r2SCAN+rVV10 predicts that ottemannite Sn2S3 (space group Pnma) (-1% biaxial strain in the (001) plane) has a longest distance from Sn to its first shell of neighbours of 3.409 Å and a strain normal to the (001) plane of 1.134 %.

DFT-HSE06 gives SnSi$_7$ (space group Cm, no. 8) (ε$_{biax}$ = +1.6% in the (001) plane) a longest distance from Sn to its first shell of neighbours of 2.602 Å and a strain normal to the (001) plane of -0.968 %.

DFT-r2SCAN predicts that Cu10SnGe (space group C2/m) (at 6 GPa) has a longest distance from Sn to its first shell of neighbours of 2.661 Å and a change in volume of -3.732 %.

DFT-r2SCAN predicts that K$_2$Li$_2$SnTe$_4$ (space group Fmm2, no. 42) has a longest distance from Sn to its first shell of neighbours of 2.785 Å.